First-principles data

Task: estimate the r²SCAN result for PtTl2F6 (P-3m1) (-3% [1-100] uniaxial strain).
Answer: median photon energy hν for optical transitions 7.175 eV, strain energy per atom 1.836 meV per atom and σ (uniaxial, tension positive) -1.022 GPa

Task: estimate the HSE result for C4H7BrAtNS2 (Cc).
Answer: formation energy from the elements -0.2 eV atom⁻¹

Task: estimate the MACE-MPA-0 (machine-learned potential) result for Hg2Cd2S3Te (P4mm).
Answer: elastic tensor component C44 11.29 GPa, VRH Poisson's ratio 0.379, polycrystalline longitudinal sound velocity 3.062 km/s, shear sound speed (polycrystalline) 1.351 km/s and ΘD (elastic) 155.2 K

Q: What does GGA-PBEsol give for Sr4Si3O10 (I4/mmm)?
A: The hole conductivity effective mass (directional harmonic mean) is 1.105 m_0.

Q: What does r²SCAN give for Ru5CoNi2 (I4/mmm) (at 16 GPa)?
A: The calculated bandgap energy is 0.0 eV.

Q: What does optB86b-vdW give for Y4PdAu2Zn (R-3m) (remark: doubtful: it includes the strain energy of another functional's geometry)?
A: The formation energy from the elements is -0.8 eV atom⁻¹.

Task: estimate the r²SCAN result for Ca3WO6 (Fm-3m) (at a pressure of 3 GPa).
Answer: calculated Eg^dir 3.316 eV

Q: What does MACE-MPA-0 (machine-learned potential) give for In5AlSb3As3 (P3m1)?
A: The elastic tensor component C44 is 16.56 GPa, the VRH Poisson's ratio is 0.319, the theoretical Vickers hardness (Hv, empirical model) is 2.895 GPa, the polycrystalline longitudinal sound velocity is 3.729 km/s, the shear sound speed (polycrystalline) is 1.924 km/s and the ΘD (elastic) is 202.4 K.

Q: What does EAM (force field) give for Fe3Pt (P2/m) (remark: without LO-TO splitting)?
A: The highest optical phonon frequency at Γ is 331 1/cm.

Task: estimate the GGA-PBEsol result for V5Ir (Cmmm) (at 8 GPa).
Answer: volume 13 Å³ per atom

Task: estimate the LDA+U result for Li8ZrSnO8 (Amm2).
Answer: conduction-band effective mass 0.71 m_0

Q: What does evGW0@r2SCAN give for BaSrLaTaO6 (Cm)?
A: The calculated bandgap energy is 5.6 eV.